DFT results

With GGA-PBE, we obtain for InCuAl<sub>2</sub>O<sub>4</sub> [#187] a Hill shear modulus of 83.24 GPa, a VRH Young's modulus of 211.5 GPa, an elastic stiffness constant C<sub>11</sub> of 288.5 GPa, an elastic stiffness constant C<sub>12</sub> of 78.51 GPa, an elastic stiffness constant C<sub>13</sub> of 54.38 GPa and an elastic stiffness constant C<sub>33</sub> of 449.8 GPa.
With GGA-PBE, we obtain for Mn<sub>4</sub>BAs<sub>2</sub> [#189] an E<sub>form</sub> of -0.15 eV atom⁻¹.
With r²SCAN, we obtain for Al4SeS3 [P3m1] (remark: doubtful: it includes the strain energy of another functional's geometry) an E<sub>form</sub> of -0.98 eV atom⁻¹.
Calculations on Zn<sub>2</sub>InAl<sub>3</sub>O<sub>8</sub> [#166] with PBE+D3(BJ) (remark: doubtful: it includes the strain energy of another functional's geometry) yield an E<sub>form</sub> of -2.34 eV atom⁻¹.
Calculations on Sc2VIr5B2 [P4/mbm] with GGA-PBE yield a magnetization M of 0.05 μ_B/atom.
Calculations on 2H-SiC (wurtzite input cell) with r²SCAN (remark: doubtful: it includes the strain energy of another functional's geometry) yield a relative total energy (R3m phase taken as zero) of 3.44 meV per atom.
With GGA-PBE, we obtain for a sheet of ZrSSe (+2% biaxial strain in its plane) an effective mass of electrons of 0.48 m0.
Calculations on Mg2SSe [P3m1] with GW (G0W0@PBE) yield a computed direct band gap of 4.333 eV.